Simulation summary

Compound	Symmetry	Theory	Result
Cr2SiB2	No. 65	r2SCAN	interband ε2 at 3 eV 12; interband ε2 at 5 eV 9.9
Ag2AuSnS4	I-42m	r2SCAN	interband ε2 at 3 eV 3.0; interband ε2 at 5 eV 6.0
Sr3Ir4In4	No. 217	r2SCAN	interband ε2 at 3 eV 10; interband ε2 at 5 eV 5.4
La2Ni4Al3	Cmce	r2SCAN	interband ε2 at 0.5 eV 78; interband ε2 at 0.75 eV 56; interband ε2 at 1 eV 38; interband ε2 at 1.25 eV 24; interband ε2 at 1.5 eV 24; interband ε2 at 2 eV 22
Sc3NiIn	No. 194	r2SCAN	interband ε2 at 3 eV 14; interband ε2 at 5 eV 8.1
Ti4MoAu3	P4/mmm	r2SCAN	interband ε2 at 3 eV 12; interband ε2 at 5 eV 11
In2Ga	No. 12	r2SCAN	interband ε2 at 3 eV 6.0; interband ε2 at 5 eV 1.2
TiFe4Au	F-43m	r2SCAN	interband ε2 at 0.5 eV 77; interband ε2 at 0.75 eV 74; interband ε2 at 1 eV 60; interband ε2 at 1.25 eV 36; interband ε2 at 1.5 eV 39; interband ε2 at 2 eV 23